Q: What does rev-vdW-DF2//r²SCAN+rVV10 give for tricarbonyl(cycloheptatriene)molybdenum adsorbed on pristine Pt(111) (1.07 nm² cell) (remark: this method missed its lab check on desorption; a lower, reacted state exists; crowded by its periodic images; its electronic state is in doubt; the adsorbed molecule has a nearly broken bond)?
A: The molecular E_ads, negative for exothermic adsorption is -3.55 eV.

Task: estimate the BEEF-vdW on rev-vdW-DF2 geometries result for an ordered monolayer of the phosphonic acid C12H11O3P (R-PO(OH)2 → RPO3H* + ½ H2, R = biphenyl-4-yl) on clean copper (100) surface (remark: not checked against measurements; a small difference, which magnifies errors; at one density or more, a proton has passed between the heads, so the equation gives their average form).
Answer: differential reaction energy per molecule from 4.51 to 5.26 molecules/nm² (negative = favorable) 3.3 eV

Task: estimate the PBEsol + Boltzmann transport with a constant mean free path result for LaMg4Cu (P-62m) (r2SCAN structure) (remark: the same calculation in r2SCAN missed its lab check; so anisotropic that a polycrystal's value can lie far from the mean).
Answer: Hall carrier density at 295 K from the absolute value of the average Hall coefficient 1.69 ×10²² cm⁻³ and Hall mobility μH at 295 K per nanometer of mean free path 1.95 cm2/V·s

Task: estimate the ωB97M-V//ωB97X-D3(BJ) result for the gas-phase ion-pair formation e⁻ + ZnH(OtBu) → Zn(OtBu)⁺ + H⁻ + e⁻ (remark: not checked against measurements).
Answer: 0 K thermochemical threshold energy 10.73 eV